Computed values

1. Co (Fm-3m), no spin: RPBE (remark: doubtful: it includes the strain energy of another functional's geometry) energy relative to the ferromagnetic start 252.2 meV per Co atom
2. ordered Ta0.5Nb0.5Co2 (R-3m, No. 166), nonmagnetic calculation: r²SCAN (remark: doubtful: it includes the strain energy of another functional's geometry) energy relative to the ferromagnetic start 78.03 meV per Co atom